## slab model of the orthorhombic Pca21 ZrO₂ (100) surface (free-standing, 6 cation layers), polar axis c, 1×2 cell, bare, doped with 1 Al for Zr and 1 interstitial H per 51 Å² cell, dopants in the outermost cation layer
r²SCAN+rVV10 results
remark: not checked against measurements; the doped film is only metastable
average effective coordination number of Al: 3.9
mean Al bond distance: 1.773 Å
mean QTAIM charge of Al: 2.47 e
minimum separation d_min between aluminum and hydrogen atoms: 3.82 Å
average change in host bond vectors far from the dopant sites: 0.02 Å

## a free-standing (001) film of 6 cation layers cut from polar orthorhombic (Pca21) HfO2, polar axis c, 1×2 cell, with 2 × (OH⁻ added on the positive face and H⁺ added on the negative face), doped with 1 Al for Hf and 1 F for O per 52 Å² cell, dopants in the outermost cation layer at the polarization's negative face
r²SCAN+rVV10 results
remark: not checked against measurements
average effective coordination number of Al: 4.8
mean Al bond distance: 1.873 Å
mean QTAIM charge of Al: 2.50 e
mean number of cations bound to F: 1
mean F bond distance: 1.940 Å
mean QTAIM charge of F: -0.73 e